Computed values

| compound | space group | theory | compression modulus [GPa] |
|---|---|---|---|
| InCuGeS4 | I-4 | DFT (r2SCAN) | 44 |